First-principles data

Compound  Space group  System  Functional  Remark  Result  measured
MoVC  P2_1/m  -  GGA-PBEsol  -  lowest optical phonon at the zone centre (negative if imaginary) 194.8 cm⁻¹; electron-phonon coupling constant λ 0.301; electrons' mean free path at 300 K 8.161 nm  -
RbCO3  R-3c  fixed CsCO3 cell  SevenNet-l3i5 (machine-learned potential)  -  lowest optical phonon at the zone centre (negative if imaginary) 37.86 cm⁻¹  -
HfZrCo2As2  P-4m2  fixed HfZrIr2As2 cell  HSE  -  lowest optical phonon at the zone centre (negative if imaginary) 101.5 cm⁻¹  -
RuCo2NiSi8  P4/mmm  -  GGA-PBEsol  -  lowest optical phonon at the zone centre (negative if imaginary) 138.4 cm⁻¹  -
Ga3B4P7  I-4m2  -1% biaxial strain in the (100) plane  r²SCAN  -  lowest optical phonon at the zone centre (negative if imaginary) 85.79 cm⁻¹  -
mercury telluride (HgTe)  F-43m  (001) plane strained biaxially by -4.5%  GGA-PBEsol  -  lowest optical phonon at the zone centre (negative if imaginary) 112.9 cm⁻¹  -
CsLaTe2  R3m  -  PET-OMat-S+D3(BJ) (machine-learned potential)  -  lowest optical phonon at the zone centre (negative if imaginary) 49.52 cm⁻¹; mean lattice thermal conductivity at 300 K 1.437 W/(m K); lattice thermal conductivity across the c axis at 300 K 1.615 W/(m K); lattice thermal conductivity along the c axis at 300 K 1.081 W/(m K); mean lattice thermal conductivity at 300 K with a single isotope of each element 1.441 W/(m K)  -
BaRhAg2  R3m  -  PET-MAD-S 1.6 (machine-learned potential)  -  lowest optical phonon at the zone centre (negative if imaginary) 52.01 cm⁻¹  -
TaMn4Ru  F-43m  (111) plane strained biaxially by +1%  MACE-MPA-0 (machine-learned potential)  -  lowest optical phonon at the zone centre (negative if imaginary) -25.25 cm⁻¹  -
RbAgO2  Pmmm  on the lattice of KAgO2  vdW-DF-C09  -  lowest optical phonon at the zone centre (negative if imaginary) 105.3 cm⁻¹  -
ScFeO3  Amm2  -  r²SCAN  not the ground state  lowest optical phonon at the zone centre (negative if imaginary) 182.8 cm⁻¹  -
cotunnite hafnium oxide  -  [010] axis strained uniaxially by -1%  r²SCAN  -  lowest optical phonon at the zone centre (negative if imaginary) 85.83 cm⁻¹; mean electronic relative permittivity 5.324; long-wavelength refractive index (mean over directions) 2.307  unstrained HfO2 (phase not stated): electronic permittivity 4 (from refractive index squared), refractive index 1.95 (infrared)
HgSn3Te3Se  Amm2  fixed PbSn3Te3Se cell  r²SCAN  -  lowest optical phonon at the zone centre (negative if imaginary) -64.02 cm⁻¹  -
Cd2MnTe3  P63mc  -  GGA-PBEsol  not the ground state  lowest optical phonon at the zone centre (negative if imaginary) 17.59 cm⁻¹  -
TiPt6Pd  P4/mmm  (001) plane strained biaxially by +1%  GGA-PBEsol  -  lowest optical phonon at the zone centre (negative if imaginary) 89.03 cm⁻¹  -
K2ZnGeO4  I-4  -  GGA-PBEsol  -  lowest optical phonon at the zone centre (negative if imaginary) 95.78 cm⁻¹; mean electronic relative permittivity 3.199; long-wavelength refractive index (mean over directions) 1.789; birefringence (extraordinary less ordinary index) -0.027  -
Ba2TiCuN  P4/mmm  -  MACE-MPA-0 (machine-learned potential)  -  lowest optical phonon at the zone centre (negative if imaginary) -35.77 cm⁻¹  -
Ba2Zn2AsSbF2  P4mm  -  DFT-LDA  doubtful: the smearing may have much effect on the result  lowest optical phonon at the zone centre (negative if imaginary) 45.20 cm⁻¹  -
W2IrRu  I4/mmm  -  HSE12s  -  lowest optical phonon at the zone centre (negative if imaginary) 130.8 cm⁻¹  -
Mg3Ga3Si2TaO14  P321  -  r²SCAN  -  lowest optical phonon at the zone centre (negative if imaginary) -153.8 cm⁻¹; mean electronic relative permittivity 3.317; long-wavelength refractive index (mean over directions) 1.821; birefringence (extraordinary less ordinary index) 0.078  -
AuNbF6  Fm-3m  -  SevenNet-l3i5+D3(BJ) (machine-learned potential)  -  lowest optical phonon at the zone centre (negative if imaginary) -28.99 cm⁻¹  -
Ti2In  Cmcm  -2.25% biaxial strain in the (001) plane, other dimensions held  r²SCAN  -  lowest optical phonon at the zone centre (negative if imaginary) 24.58 cm⁻¹  -
Nb2CuGe  P4/mmm  -  MACE-MPA-0 (machine-learned potential)  -  lowest optical phonon at the zone centre (negative if imaginary) 89.92 cm⁻¹  -
Cs2LiAuF6  I4/mmm  +2.25% shear deformation between [110] and [001]  r²SCAN  -  lowest optical phonon at the zone centre (negative if imaginary) 56.27 cm⁻¹; mean electronic relative permittivity 2.571; long-wavelength refractive index (mean over directions) 1.603  -